Simulation summary

With harmonic transition-state theory on optB88-vdW//rev-vdW-DF2, we obtain for the reaction Rh(acac)(cod)* → Rh(cyclo[CCH2CH2CHCHCH2CH2CH])(acac)* + H* on Rh(211) precovered with 1.1 acac per nm² (1.78 nm² cell, acac: acetylacetonate, cod: 1,5-cyclooctadiene) (remark: the same calculation in rev-vdW-DF2 missed its lab check on clean surfaces' barriers; may be too fast, as any rise to the separated fragments isn't counted) a 200 °C forward rate constant, log10(k/s⁻¹) of 10.8, a 300 °C forward rate constant, log10(k/s⁻¹) of 11.3, a 400 °C forward rate constant, log10(k/s⁻¹) of 11.6 and a log10 of the reactive sticking coefficient at 300 °C, neglecting site blocking by the layer of 0.0.
Calculations on Mn at a substitutional site in diamond (carbon) (charge -1, atom: C with 3 C at 1.51 Å and 1 Mn at 1.74 Å, 1.7 Å from the defect) with HSE06 ΔSCF on r2SCAN geometries (remark: such values missed their lab check; one k-point can split like atoms by about 0.3 eV) yield a change in carbon 1s binding energy from its perfect-crystal value of -3.02 eV.
With HISS + one-dimensional multiphonon theory with HSE06 coupling, we obtain for the vacancy–F complex (VC–FC) in 4H-silicon carbide (P63mc, hexagonal) (C(k) and C(k) sites, total magnetization 0 μ_B (q = +3) and 1 μ_B (q = +2), metastable structure at q = +3) (remark: the repulsion is overstated; such values missed their lab check badly, and real capture can be far faster) a direct NMP hole capture cross section, 300 K, charge state +2 of 1.6e-21 cm².
With transition-state theory on r2SCAN+rVV10, we obtain for a single Rh adatom at a square-microfacet (A-type) step on the Ag(111) surface (remark: this method missed its lab check on barriers; the adatom is metastable, as it's lower once it enters or rearranges the surface) a Γ_edge per path for hops along the step foot at 25 °C of 10000 s⁻¹, a Γ_edge per path for hops along the step foot at 100 °C of 550000 s⁻¹, a Γ_edge per path for hops along the step foot at 250 °C of 5.1e+07 s⁻¹ and a Γ_edge per path for hops along the step foot at 400 °C of 6.3e+08 s⁻¹.